Computed values

Formula & Case & Theory & Remark & Result \\
\hline
reaction CH$_3$OH* → CH$_3$O* + H* on Ru(10$\bar{1}$5) precovered with 0.6 p-cymene per nm² & 1.69 nm² cell, cymene: p-cymene & rev-vdW-DF2 & this method missed its lab check on clean surfaces' barriers; the search may have missed a lower arrangement of the layer & barrier height from the adsorbed reactant to the transition state 0.53 eV; reverse E$_a$ relative to isolated adsorbed products 1.55 eV \\
H-transfer step from adsorbed CHCCHCHO to the Rh(100) surface, CHCCHCHO* → CHCCHCO* + H* & - & RPBE//rev-vdW-DF2 & - & barrier height from the adsorbed reactant to the transition state 0.39 eV \\
loss of one O atom from adsorbed N$_2$O to the Mo(110) surface, leaving N$_2$* and O*, at a chlorine precoverage of 8.9 atoms per nm² & 1.12 nm² surface supercell & RPBE//rev-vdW-DF2 & the layer rearranges into a higher form than its reference, and a lower one may exist; an adsorbed state may be short-lived; the barrier may be far too high, as the path may not begin at the reactant's lowest pose; the reactant is unbound in this method, so this means little & barrier height from the adsorbed reactant to the transition state 0.59 eV \\
loss of one O atom from adsorbed HCOOH to the Ir(211) surface, leaving CHOH* and O*, at a fluorine precoverage of 12.8 atoms per nm² & 1.09 nm² surface supercell & rev-vdW-DF2 & this method missed its lab check on clean surfaces' barriers; the layer rearranges into a higher form than its reference, and a lower one may exist; the barrier may be too low, as DFT didn't follow the whole path & barrier height from the adsorbed reactant to the transition state 2.41 eV; reverse E$_a$ relative to isolated adsorbed products 1.84 eV; E$_{TS}$ − E(gas-phase reactant) 1.26 eV; coverage-induced shift of the transition-state energy from its clean-surface value, both relative to the gas phase 1.73 eV \\
reaction Mo(N(CH3)2)4* → Mo(N(CH3)2)3* + N(CH3)2* on Mo/Si-terminated tetragonal MoSi2(110) & - & rev-vdW-DF2 & this method missed its lab check & barrier height from the adsorbed reactant to the transition state 1.06 eV; E$_{TS}$ − E(gas-phase reactant) -3.08 eV \\
reaction AlH2(acac)* → AlH(acac)* + H* on Al/Cu-terminated θ-CuAl2(101) & acac: acetylacetonate & rev-vdW-DF2 & this method missed its lab check; the surface itself rearranges & barrier height from the adsorbed reactant to the transition state 0.15 eV; E$_{TS}$ − E(gas-phase reactant) -1.40 eV \\
reaction Co(tmeda)Cl2* → Co(CH3N(CH3)CH2CHN(CH3)CH3)Cl2* + H* on Si-terminated CoSi2(111) precovered with 8.1 Cl per nm² & 1.49 nm² cell, tmeda: tetramethylethylenediamine & optB88-vdW//rev-vdW-DF2 & the same calculation in rev-vdW-DF2 missed its lab check on clean surfaces' barriers; the surface itself rearranges; the barrier may be far too high, as the path may not begin at the reactant's lowest pose & barrier height from the adsorbed reactant to the transition state 2.33 eV \\